First-principles data

crystal  symmetry  system  method  remark  result
orthorhombic V2O5  Pmmn  -  rev-vdW-DF2  has imaginary modes  ΔE(P21/m − this structure) 0.005 eV/atom; ΔE(Pnma − this structure) 0.003 eV/atom
m-HfO2  -  Li_Hf defect, -2 charge state, S = 1/2, symmetry close to C1  HSE06 hybrid DFT  this charge is never the stable one  spin population summed over all Hf atoms -0.03 electrons; spin population summed over all Li atoms 0.00 electrons; spin population summed over all O atoms 1.03 electrons